Simulation summary

Crystal	Space group	Method	Lowest optical phonon frequency at Γ (imaginary shown as negative) [1/cm]
CsBr	No. 194	PBEsol	40.38